Mg4ZnO5 in R-3m, -0.8% biaxial strain in the (0001) plane by DFT-PBEsol => ΔE vs. the undeformed cell 1.604 meV per atom, mean in-plane stress (negative in compression) -3.145 GPa
In3GaP2Sb2 in R3m, +1.2% equibiaxial strain in (0001) by hybrid DFT (HSE06) => ΔE vs. the undeformed cell 3.070 meV per atom, mean in-plane stress (negative in compression) 1.404 GPa
wurtzite gallium(III) nitride, applied [0001]–[1-100] shear of +1.5% by DFT-PBEsol => ΔE vs. the undeformed cell 0.732 meV per atom, τ_shear 1.366 GPa
RuNi3Si8 in Pm-3m, under biaxial strain of +2.4% in the (001) plane, other dimensions fixed by DFT (r2SCAN) (remark: doubtful) => ΔE vs. the undeformed cell 15.62 meV per atom
2H-YCuO2 in P63/mmc, applied [11-20]–[1-100] shear of +1.2% by AM05 => ΔE vs. the undeformed cell 0.409 meV per atom, τ_shear 0.708 GPa
GeZr2S3Se3 in P3m1, +1.5% equibiaxial strain in (10-10) by vdW-DF2 => ΔE vs. the undeformed cell 1.915 meV per atom, mean in-plane stress (negative in compression) 0.821 GPa
Al4SiC4 in P63mc, +0.75% biaxial strain in the (0001) plane by DFT (r2SCAN) => ΔE vs. the undeformed cell 1.882 meV per atom, mean in-plane stress (negative in compression) 3.534 GPa
zinc cyanamide in R-3m, -0.8% equibiaxial strain in (11-20) by mBEEF => ΔE vs. the undeformed cell 0.946 meV per atom, mean in-plane stress (negative in compression) -1.695 GPa